1. Hf2MoGa5 [I4/mmm], neutral N interstitial, 32-atom cell, from the pure elements: DFT (r2SCAN) energy of formation 0.2 eV